First-principles data

PBEsol gives TlBiTe2 (thallium bismuth telluride) (R-3m, No. 166) a bulk modulus K of 35 GPa.
PBEsol predicts that GaBAsSb (R3m, No. 160) (biaxially strained by +1.6% in the (0001) plane) has a bulk modulus K of 74 GPa.